When a surface Cu atom (bonded to 9 Cu, and to Si of the adsorbate; level with the adsorbate-free surface's top heavy atom; Cu-Cu 2.50 to 2.54 Å, Cu-adsorbate Si 2.78 Å) beside intact adsorbed SiCl2 on adsorbate-free Cu(111) (coverage = 1.14/nm2) is calculated with r2SCAN ΔSCF on r2SCAN+rVV10 geometries (remark: its lab check passed, but had no case like this; at best metastable, as a reacted form is lower), the Cu 2p3/2 binding energy (referenced to the Fermi level, calibrated to one measured line) is 932.59 eV, the binding energy offset of the copper 2p3/2 photoemission peak from the substrate's own peak is -0.22 eV, the initial-state contribution to the Cu 2p3/2 core-level shift relative to the substrate peak is -0.36 eV and the Cu 2p3/2 core-level shift from the substrate line (final-state part only) is 0.14 eV.